Calculated properties

Compound & Symmetry & Case & Theory & Result \\
\hline
CrB-type CaSi & #63 & uniaxial [010] strain of -3% & AM05 & density of states within about 0.2 eV of the Fermi level 0.420 states/eV per atom; mean Fermi velocity 3.454 10⁵ m/s \\
Cd2Pt & #225 & - & DFT (PBE) & density of states within about 0.2 eV of the Fermi level 0.312 states/eV per atom; mean Fermi velocity 10.54 10⁵ m/s; shear modulus (Hill average) 14.86 GPa; Young's modulus (Hill average) 42.02 GPa; elastic constant C11 100.7 GPa; elastic constant C12 71.07 GPa \\